DFT results

According to r²SCAN+rVV10, RuO4 adsorbed on a full inhibitor layer of butanal (bound by butanal → C4H7O* + ½ H2; 3.8 per nm²) on bare Ru(0001) (1.57 nm² cell) (remark: it binds more strongly between the inhibitors; the adsorbed precursor is ionized, so this holds only at about one per cell) has a shortest distance from the molecule's O to an inhibitor's H of 2.32 Å, a height of the precursor's Ru above the undisturbed layer's top heavy atom of 0.8 Å and a net Bader charge of the adsorbed molecule of -0.55 e.
At the r²SCAN+rVV10 level, tricarbonyl(trimethylenemethane)ruthenium adsorbed on a full inhibitor layer of 1-octanethiol (bound by OctSH → C8H17S* + ½ H2; 6.1 per nm²), less one molecule per cell, on Cu (111), bare (1.48 nm² supercell) shows a shortest distance from the molecule's O to an inhibitor's H of 2.64 Å, a height of the precursor's Ru above the undisturbed layer's top heavy atom of 1.7 Å and a net Bader charge of the adsorbed molecule of -0.01 e.
According to r²SCAN+rVV10, RuO4 adsorbed on a full inhibitor layer of benzotriazole (bound by benzotriazole → C6H4N3* + ½ H2; 5.0 per nm²), less one molecule per cell, on bare TiN(100) slab (1.78 nm² supercell) (remark: it binds more strongly between the inhibitors; the adsorbed precursor is ionized, so this holds only at about one per cell) has a shortest distance from the molecule's O to an inhibitor's H of 2.26 Å, a height of the precursor's Ru above the undisturbed layer's top heavy atom of 1.6 Å and a net Bader charge of the adsorbed molecule of -0.45 e.
At the r²SCAN+rVV10 level, dicarbonyl(methylcyclopentadienyl)(nitrosyl)molybdenum adsorbed on a full inhibitor layer of acetic acid (bound by AcOH → C2H3O2* + ½ H2; 7.4 per nm²), less one molecule per cell, on W (110), bare (1.48 nm² supercell) shows a shortest distance from the molecule's O to an inhibitor's H of 2.56 Å, a height of the precursor's Mo above the undisturbed layer's top heavy atom of 4.0 Å and a net Bader charge of the adsorbed molecule of -0.13 e.
According to r²SCAN+rVV10, MoO2Cl2 adsorbed on a full inhibitor layer of 3-hexyne (bound by hexyne → C6H9* + ½ H2; 3.3 per nm²) on Mo (110), bare (1.54 nm² supercell) (remark: the adsorbed precursor is ionized, so this holds only at about one per cell) has a shortest distance from the molecule's O to an inhibitor's H of 2.40 Å, a height of the precursor's Mo above the undisturbed layer's top heavy atom of 2.0 Å and a net Bader charge of the adsorbed molecule of -0.43 e.